Computed values

At the optB88-vdW//rev-vdW-DF2 level, the reaction cyclo[CCH2CH2CHCHCH2CHCH]* + O* → cyclo[CCCH2CH2CHCHCH2CH]* + OH* on Rh(211) (remark: not checked against measurements) shows a reaction energy E$_{rxn}$, non-interacting separate adsorbates of -0.24 eV.
At the optB88-vdW//r²SCAN+rVV10 level, the reaction [C4H9S]* + MoO2Cl2 → Cl* + [C4H9S]MoO2Cl at a full inhibitor layer of butanethiol (bound by BuSH → C4H9S* + ½ H2; 6.1 per nm²) on bare Co(0001) (1.47 nm² cell) (remark: not checked against measurements; the separated products may be too high) shows an overall reaction energy, separated reactants to separated products of 1.53 eV.
At the optB88-vdW//rev-vdW-DF2 level, the reaction Mo(NH3)Cl3* → Mo(NH2)Cl3* + H* on Mo/N-terminated β-Mo2N(001) (remark: this method puts whole depositions too far uphill) shows a reaction energy E$_{rxn}$, non-interacting separate adsorbates of -0.71 eV.
At the RPBE//rev-vdW-DF2 level, the reaction MoOBr2* → MoBr2* + O* on Si-terminated tetragonal MoSi2(112) (remark: this method puts whole depositions too far uphill) shows a reaction energy E$_{rxn}$, non-interacting separate adsorbates of -0.74 eV.
At the rev-vdW-DF2 level, transfer of the cyclo-CCH$_2$CH$_2$CHCHCH$_2$CH$_2$CH ligand from the Ru adatom of Ru(cyclo-CCH$_2$CH$_2$CHCHCH$_2$CH$_2$CH)* to the Ru(0001) surface (remark: this method puts whole depositions too far uphill) shows a reaction energy E$_{rxn}$, non-interacting separate adsorbates of -0.08 eV.
According to r²SCAN+rVV10, the etch step *Ti + *OH + HF(g) → *Ti-F + H2O(g) (HF turning OH into H2O; once the site has reacted with 1 HF) on bare anatase TiO2(101) (1.16 nm² cell) (remark: not checked against measurements; other bonds change too) has an energy of reaction at the most favorable site found, from isolated reactants to desorbed products of -0.31 eV.
According to ωB97M-V//r²SCAN+rVV10, the reaction O-[C3H9Si]* + RuCp2 → O-Ru(C5H5)* + [C3H9Si]C5H5 (RuCp2 = bis(cyclopentadienyl)ruthenium) at a full inhibitor layer of (dimethylamino)trimethylsilane (bound by SiMe3(NMe2) + H* → SiC3H9* + C2H7N; 2.8 per nm²), less one molecule per cell, on amorphous SiO$_2$ with 4.1×10¹⁴ OH/cm² (lateral cell area: 1.45 nm²) (remark: not checked against measurements; one patch of a glass that a learned potential made; the slab has a lower form) has a reaction energy with the products still adsorbed, referenced to the separated reactants of 2.25 eV and an overall reaction energy, separated reactants to separated products of 3.22 eV.
According to rev-vdW-DF2//r²SCAN+rVV10, the reaction Mo(CO)6 → Mo(CO)5* + CO on model native oxide of Cu: Cu$_2$O(100), bridging OH coverage 5.6 per nm² (lateral cell area: 1.43 nm²) (remark: not checked against measurements) has a reaction energy with the products still adsorbed, referenced to the separated reactants of 0.22 eV, an overall reaction energy, separated reactants to separated products of 0.43 eV and a byproduct desorption energy, E$_{des}$ of 0.21 eV.
At the r²SCAN+rVV10//rev-vdW-DF2 level, the step HI* + F* → HF* + I* on the (110) facet of Mo (remark: not checked against measurements) shows a reaction energy E$_{rxn}$, non-interacting separate adsorbates of -0.79 eV.
According to r²SCAN+rVV10//rev-vdW-DF2, CH$_3$NH(a) → CH$_3$N(a) + H(a) on Al$_3$Sc(111)-Al/Sc (remark: not checked against measurements) has a reaction energy E$_{rxn}$, non-interacting separate adsorbates of -0.78 eV.
At the optB88-vdW//rev-vdW-DF2 level, TiNBr$_3$(a) → TiNBr$_2$(a) + Br(a) on TiN(100)-N/Ti (remark: this method puts whole depositions too far uphill) shows a reaction energy E$_{rxn}$, non-interacting separate adsorbates of 0.19 eV.
At the rev-vdW-DF2 level, the reaction AlCpCl2* → AlCpCl* + Cl* on Al-terminated γ-TiAl(110) (remark: this method puts whole depositions too far uphill) shows a reaction energy E$_{rxn}$, non-interacting separate adsorbates of 0.16 eV.
At the r²SCAN on r²SCAN+rVV10 geometries level, the reaction Si-H + CH3OH → Si-OCH3 + H2 of one molecule with one Si-H bond in hydrogenated amorphous silicon nitride (a-SiN:H, 20 at.% H, Si$_{44}$N$_{62}$H$_{26}$ supercell) (one 1.47 Å bond taken as typical, bond lengths at the attacked Si: 1.47 Å to H and 1.70, 1.73, 1.78 Å to N, outgoing H attached to 1 Si) (remark: the same calculation in r2SCAN+rVV10 missed its lab check on reaction energies; the glass is a bond-switching model) shows an overall reaction energy from the separated molecule and glass to the reacted glass and gaseous by-product (negative if exothermic) of -0.36 eV.
At the r²SCAN+rVV10 level, the reaction Si-F + H2O → Si-OH + HF of one molecule with one Si-F bond in fluorinated silica glass (SiOF) at 7 at.% F (simulated as Si$_{36}$F$_8$O$_{68}$) (single site chosen for low product energy, bond length: 1.58 Å, attacked Si coordination: 1 F + 3 O, leaving F coordination: 1 Si) (remark: this method missed its lab check on reaction energies; the glass is a bond-switching model) shows an overall reaction energy from the separated molecule and glass to the reacted glass and gaseous by-product (negative if exothermic) of 0.25 eV.
According to ωB97M-V//r²SCAN+rVV10, the reaction O-[C4H12NSi]* + HfI4 → O-HfI3* + [C4H12NSi]I at a full inhibitor layer of bis(dimethylamino)dimethylsilane (bound by SiMe2(NMe2)2 + H* → SiC4H12N* + C2H7N; 1.7 per nm²) on amorphous HfO$_2$ with 6.7×10¹⁴ OH/cm² (lateral cell area: 1.19 nm²) (remark: not checked against measurements; one patch of a glass that a learned potential made) has a reaction energy with the products still adsorbed, referenced to the separated reactants of -0.68 eV and an overall reaction energy, separated reactants to separated products of -0.13 eV.
At the rev-vdW-DF2 level, CH$_3$NC(CH$_2$)NCH$_3$(ads) → CH$_3$NCNCH$_3$(ads) + CH$_2$(ads) on CoSi$_2$(111) with Si termination (remark: not checked against measurements) shows a reaction energy E$_{rxn}$, non-interacting separate adsorbates of 0.06 eV.